Computed values

interstitial hydrogen in amorphous SnO₂ was studied in HSE06 (relaxed in HSE06) (remark: a learned potential made the glass; not checked against measurements; the RPA puts such levels lower in energy; some of its traps are shallow in r2SCAN, and may ionise in a larger cell), where its standard deviation across samples of the thermodynamic (+1/-1) transition level, each charge state at its most stable site equals 0.14 eV.

interstitial H in amorphous In-Sn-Zn oxide (In:Sn:Zn = 1:1:1) was studied in r²SCAN (remark: a learned potential made the glass; not checked against measurements; the RPA puts such levels lower in energy; some of its traps are shallow in r2SCAN, and may ionise in a larger cell), where its standard deviation across samples of the thermodynamic (+1/-1) transition level, each charge state at its most stable site equals 0.20 eV.